Calculated properties

Q: What does SevenNet-0+D3(BJ) (machine-learned potential) give for K2SrZn2Se3S [No. 8]?
A: The volume is 26.7 Å^3/atom.

Q: What does HSE06 hybrid DFT give for a neutral N vacancy in MgZr3N [Pm-3m] (35-atom cell, from the pure elements) (remark: doubtful: it includes the strain energy of another functional's geometry)?
A: The energy of formation is 4.54 eV.

Task: estimate the r2SCAN meta-GGA result for Ti2NbPd8 [C2/m].
Answer: DOS within ~0.4 eV of EF 0.543 states/eV per atom

Task: estimate the r2SCAN+rVV10 result for NiTcBr6 [P-31m] (remark: doubtful: the run may have ended in a false, metastable or unconverged electronic or spin state).
Answer: max. atomic spin moment ms 1.478 Bohr magnetons

Task: estimate the r2SCAN+rVV10 result for the V4W3Cr(110) surface [No. 123] (film 8.5 angstroms in thickness).
Answer: E_vac − EF 4.96 eV

Task: estimate the MACE-MPA-0 (machine-learned potential) result for P incorporated on the S sublattice (site 1 of 2) in In3Se2S2 [No. 160] (substituted fraction x = 1/8).
Answer: energy of substitution 0.38 eV

Task: estimate the SOGGA11 result for A15 Nb3Au.
Answer: DOS within ~0.4 eV of EF 1.172 states/eV per atom

Q: What does r2SCAN+D3(BJ)-ATM+SOC give for a neutral Ta vacancy (6-fold site) in Ta2WCN2 [P1] (36-atom cell)?
A: The DOS within ~0.4 eV of EF is 0.195 states/eV per atom.